Calculated properties

reduced-density amorphous InGaZnO4 (ρ = 5.53 g cm⁻³), O atom (bonded to 2 Ga and 1 Zn at 1.84 to 1.93 Å), defect-free, melt-quenched sample 3
functional: HSE06 on r2SCAN geometries
remark: such values missed their lab check; a learned potential made the glass
nuclear quadrupole coupling constant C_Q of ¹⁷O: 6.31 MHz